1. Sn at the coincidence interface of Cu(111) with two sheets of 2H-MoS2, energetically preferred site, 1.04 nm² of interface per solute atom, 19:12 surface cells matched at 6.6°, mismatch strain of -0.2% and -0.2% taken up by MoS2: r²SCAN+rVV10 (remark: an idealized interface, with no sites tried inside the MoS2) shortest Sn-S distance from the solute 2.60 Å, shortest Sn-Cu distance from the solute 2.61 Å, Bader charge of the Sn solute 0.41 e, Hirshfeld magnetic moment of the Sn solute 0.00 μB, Voronoi volume of the Sn solute 14.1 Å³